First-principles data

Task: estimate the r2SCAN + T-matrix result for silicon-site tungsten ($\mathrm{W_{Si}}$) in zincblende silicon carbide (defect charge +1, spin magnetic moment 1 μ$_{B}$) (remark: not checked against measurements; the defect's scattering is probably a little low; a charged defect's resonance can depend on the cell's size; leaves out scattering by the defect's spin or reorientation; the force constants are rough).
Answer: first (lowest) phonon-scattering resonance frequency, from phase shifts, whether sharp or broad 3.4 THz

Q: What does r2SCAN + T-matrix give for boron-site antimony ($\mathrm{Sb_{B}}$) in c-boron phosphide (defect charge +1, spin magnetic moment 1 μ$_{B}$) (remark: not checked against measurements; leaves out scattering by the defect's spin or reorientation)?
A: The first (lowest) phonon-scattering resonance frequency, from phase shifts, whether sharp or broad is 2.9 THz.

Task: estimate the r2SCAN + T-matrix result for aluminum-site zirconium ($\mathrm{Zr_{Al}}$) in aluminum nitride (neutral charge state with 1 unpaired electron) (remark: not checked against measurements; leaves out scattering by the defect's spin or reorientation; the change in the bonds probably reaches beyond the atoms calculated; the force constants are rough).
Answer: first (lowest) phonon-scattering resonance frequency, from phase shifts, whether sharp or broad 1.8 THz

Task: estimate the HSE06 (partly with r2SCAN force constants) + T-matrix result for the nitrogen interstitial ($\mathrm{N_{i}}$) in alpha-aluminum oxide (defect charge of +3) (remark: not checked against measurements; the defect's scattering is probably a little low; a charged defect's resonance can depend on the cell's size).
Answer: first (lowest) phonon-scattering resonance frequency, from phase shifts, whether sharp or broad 5.2 THz